r2SCAN on HSE06 geometries predicts that W on Hf's site next to a vacancy of O in monoclinic HfO2 (space group P21/c) (charge -1, spin 3/2, on the O site with 3 Hf at a mean 2.08 Å, about C1 symmetry, nucleus: Hf with 7 O at 2.05 to 2.25 Å, 3.31 Å from the atom with the most spin) (remark: hardly checked against measurements for such a metal; the isotropic part lacks core polarization) has an isotropic ¹⁷⁷Hf hyperfine coupling a of 4.90 MHz and an axial ¹⁷⁷Hf hyperfine coupling b (A∥ = a + 2b) of -0.16 MHz.